crystal & space group & system & functional & remark & result \\
\hline
2H-molybdenum(IV) sulfide & P63/mmc & Fe_i defect & HSE06 hybrid DFT & this method failed its lab check on such levels & transition level below conduction band (+1/0) 0.10 eV \\
LaNi2(110) grown on Pd2Si(10-10) & - & - & r2SCAN+rVV10 & - & work of separation 2.98 J/m²; shortest distance across 2.20 Å; contact potential -2.30 eV \\
ZnInON & Pmc21 & - & r2SCAN meta-GGA & - & rms displacement at 298 K (Zn, a) 0.093 Å; rms displacement at 298 K (Zn, b) 0.084 Å; rms displacement at 298 K (Zn, c) 0.083 Å; rms displacement at 298 K (In, a) 0.074 Å; rms displacement at 298 K (In, b) 0.081 Å \\
BiZn2VO6 & P-1 & Si_V defect, in the growth regime where the defect forms most readily & r2SCAN with HSE06 band edges & further charges may be stable & formation energy with Fermi level at valence band top (charge 0) 1.69 eV; formation energy with Fermi level at valence band top (charge -1) 2.59 eV \\
Sr2IrAu3Ga4 & P-4m2 & - & r2SCAN meta-GGA & - & quadrupole coupling size (Ir) 86.0 MHz; highest NQR line (Ir) 43.0 MHz \\
PdTe2 on top of AlGaN2(10-10) & - & - & r2SCAN with HSE06 band edges & this method failed its lab check & electron barrier 2.07 eV; hole barrier 2.11 eV \\
Ag2ZnIn2S5 & Cm & - & r2SCAN+SOC & The undoped crystal's own electrons and holes change the coefficient by 10 μV/K or more up to 10¹⁸ per cm³ at 600 K and up to 10¹⁹ at 900 K, and the second set's often at heavier doping and lower temperature too. Those values, of which some even have their sign reversed, hang on the gap, and on giving electrons and holes the same relaxation time. r2SCAN usually makes a gap too narrow. HSE06 gives these bands a gap of 1.25 eV & undoped conductivity over relaxation time (300 K) 1.8e-05 ×10¹⁸ per Ω m s \\
ruthenium monosilicide & Immm & - & r2SCAN meta-GGA & - & lowest plasmon 23.64 eV; daylight through a 10 nm film 37 %; width of hyperbolic range 0.38 eV \\
Sr5Pt2Au & I4/mcm & - & r2SCAN meta-GGA & - & field gradient Vzz (Pt) -18.2 ×10²¹ V/m²; field gradient's asymmetry (Pt) 0.03; field gradient Vzz (Au) -14.1 ×10²¹ V/m²; field gradient's asymmetry (Au) 0.00; quadrupole coupling size (Au) 187 MHz; highest NQR line (Au) 93.4 MHz \\
HfxCr1−xO2 (x = 0.75) & P21/c & disordered solid solution & r2SCAN meta-GGA & - & net spin moment 0.00 μB/atom; volume above Vegard's law 1.1 % \\
Zn3Fe2O7 & Cmc21 & - & r2SCAN meta-GGA & - & Neel temperature 174 K; mean field temperature 285 K; magnon bandwidth 46 meV; fastest magnon speed 18 km/s; slowest magnon speed 0.98 km/s \\
Rb2NaCrI6 & C2/m & - & r2SCAN+U+rVV10 & - & electron mass (at 2° from a) 1.6 m_e; electron mass (along b) 4.0 m_e; electron mass (at 2° from the normal to the ab plane) 24 m_e \\
Cu3Au-type Mn3Sb & - & - & r2SCAN+SOC & - & orbital moments (spins along c, Mn) 0.025 μB; orbital moments (spins along c, Sb) 0.001 μB; orbital moments (spins along a, Mn) 0.016 μB; orbital moments (spins along a, Sb) 0.003 μB \\
BaIrIn & C2/m & 193Ir Mössbauer spectrum & r2SCAN meta-GGA & - & quadrupole splitting (Ir) 2.61 mm/s; field gradient Vzz (Ir) 16.6 ×10²¹ V/m²; field gradient's asymmetry (Ir) 0.35 \\
ZrNi2Ir & Pmmn & 193Ir Mössbauer parameters & r2SCAN meta-GGA & - & quadrupole splitting (Ir) -2.62 mm/s; field gradient Vzz (Ir) -16.0 ×10²¹ V/m²; field gradient's asymmetry (Ir) 0.61 \\
Ba2P & Pnnm & - & r2SCAN+rVV10 & - & energy above hull 53 meV/atom; cohesive energy 3.67 eV/atom; states at Fermi level 0.09 per eV per atom; unenhanced Sommerfeld coefficient 0.63 mJ/(mol K²); density 3.73 g/cm³ \\
Cu2GaAlSe2S2 & C2 & - & GW (G₀W₀@r2SCAN) & - & calculated least direct gap 2.23 eV; calculated band gap with spin-orbit coupling 2.22 eV; calculated least direct gap with spin-orbit coupling 2.22 eV \\
KAgCO3 & Ibca & at 300 K & r2SCAN meta-GGA & - & heat capacity weighted anharmonic linewidth percent of frequency 3.3 \\
Ni6AuZn5 & P2/m & - & r2SCAN meta-GGA & - & field gradient Vzz (Au) -3.37 ×10²¹ V/m²; field gradient's asymmetry (Au) 0.42; quadrupole coupling size (Au) 44.6 MHz; highest NQR line (Au) 23.0 MHz \\
Ba3Sr2Sb3 & P63/mcm & - & r2SCAN+rVV10 & - & magnetic moment 0.00 μB per atom \\
BaIr2Si2 & Fddd & - & r2SCAN meta-GGA & - & field gradient Vzz (Ir) -13.5 ×10²¹ V/m²; field gradient's asymmetry (Ir) 0.80 \\
barium nitride hydride & R-3m & La_Ba defect, in the growth regime where the defect forms most readily & r2SCAN with HSE06 band edges & further charges may be stable & formation energy with Fermi level in mid gap -0.49 eV \\
TiVAs2 & P-3m1 & - & r2SCAN+SOC & - & magnetic anisotropy constant 0.086 MJ/m³; magnetic anisotropy energy 0.037 meV per magnetic atom \\
BaSr2O3 & Immm & Ba_i defect, in the growth regime where the defect forms most readily & r2SCAN with HSE06 band edges & - & formation energy with Fermi level in mid gap 3.13 eV \\